According to transition-state theory on optB88-vdW//r2SCAN+rVV10 (no better than guessing on published processes), the initial uptake of Mo(C6H6)2 with no inhibitor on bare W(110) versus amorphous Si3N4 with 4.3 NH2 and 4.3 NH per nm² (precursor at 10 Pa) (remark: r2SCAN+rVV10 missed its lab check on sticking probabilities; first steps on ideal surfaces, not a film's selectivity; one patch of a glass that a learned potential made; the limits are for a further step that takes 1 s or no time; the slab has a lower form; this approach missed its lab check on selectivity; uptake on Si3N4 may be too low; uptake on W(110) may be too high) has a lower limit of the common logarithm of the W(110)-to-Si3N4 uptake-rate ratio at 150 °C of 15.0, a lower limit of the common logarithm of the W(110)-to-Si3N4 uptake-rate ratio at 250 °C of 13.1, a lower limit of the common logarithm of the W(110)-to-Si3N4 uptake-rate ratio at 350 °C of 11.8, an upper limit of the log10 uptake-rate ratio W(110)/Si3N4 at 150 °C of 17.5, an upper limit of the log10 uptake-rate ratio W(110)/Si3N4 at 250 °C of 15.0 and an upper limit of the log10 uptake-rate ratio W(110)/Si3N4 at 350 °C of 13.3.